Calculated properties

We ran hybrid DFT (HSE06) on the (11-20) surface of Fe(IO3)3 in P63 (ending in half a plane of Fe over O, from the bulk band edges) and found that its electron affinity is 4.80 eV.